First-principles data

Q: What does DFT-PBE give for AlB3P4 (P-43m) (+3% uniaxial strain along [111])?
A: The CBM effective mass is 0.38 m₀.

Task: estimate the vdW-DF2 result for ordered WS₁.₇₅Te₀.₂₅ (Cm, No. 8) (under uniaxial strain of +1.6% in the [100] direction, other dimensions fixed).
Answer: CBM effective mass 0.68 m₀

When unstrained CrSi2 (C40, P6222) is measured, the electron mass is 20.2 m_e (density-of-states).
Q: What does DFT-r2SCAN give for chromium disilicide (CrSi₂) (P6₄22, No. 181) (under uniaxial strain of +2.4% in the [0001] direction, other dimensions fixed)?
A: The CBM effective mass is 0.91 m₀.

Q: What does PBE+D3(BJ) give for WMoS4 (P-6m2) (-1% uniaxial strain along [11-20]) (remark: doubtful)?
A: The CBM effective mass is 0.54 m₀.

Q: What does GLLB-SC give for Ga2AlAs3 (P3m1)?
A: The CBM effective mass is 0.08 m₀.

Task: estimate the DFT-PBEsol result for tetragonal potassium metaniobate.
Answer: CBM effective mass 0.39 m₀

Q: What does DFT-PBE give for SnHfSr₂O₆ (Fm3̄m, No. 225) (4.5 GPa)?
A: The CBM effective mass is 0.35 m₀.

Q: What does DFT-r2SCAN give for Ga₂AlIn₃S₃Se₃ (Cm, No. 8)?
A: The CBM effective mass is 0.20 m₀.

Task: estimate the DFT-PBEsol result for Cd₆Se₅Te (Cm, No. 8) (+1.6% (100) biaxial strain).
Answer: CBM effective mass 0.06 m₀

Q: What does mBJ give for tetragonal yttrium oxide chloride (P4/nmm, No. 129) (+3% (001) biaxial strain)?
A: The CBM effective mass is 0.93 m₀.

Q: What does DFT-r2SCAN give for ordered Hg₀.₂₅Zn₀.₇₅S (P3m1, No. 156) (+1.5% (0001) biaxial strain)?
A: The CBM effective mass is 0.15 m₀.

Task: estimate the DFT (LDA) result for Ta₂Zn₄O₉ (P3̄c1, No. 165).
Answer: CBM effective mass 0.51 m₀

Task: estimate the PBEsol+U result for ordered Mg₀.₆Cd₀.₄O (I4/mmm, No. 139).
Answer: CBM effective mass 0.23 m₀

Task: estimate the WC result for MgZn3O4 (P3m1) (-1.6% biaxial strain in the (0001) plane).
Answer: CBM effective mass 0.20 m₀

Q: What does DFT-r2SCAN give for Li₄OS (P4̄3m, No. 215)?
A: The CBM effective mass is 0.46 m₀.

Q: What does DFT-PBEsol give for a 2D sheet of Sn₂ZrS₃Se₃?
A: The CBM effective mass is 0.38 m₀.